Simulation summary

PBEsol run on Ga₃Pt₂ [P-3m1] finished: mean density of states in a window of roughly ±0.2 eV centred on EF = 0.228 states/eV per atom, Drude ħω_p (rms average over x, y and z) = 5.120 eV, ab-plane unscreened plasma frequency = 5.592 eV, bare c-axis plasma frequency ωp,c = 4.012 eV, (ρλ)_avg over directions = 16.99 10⁻¹⁶ Ω m², resistivity–mean free path product in the basal plane = 14.70 10⁻¹⁶ Ω m²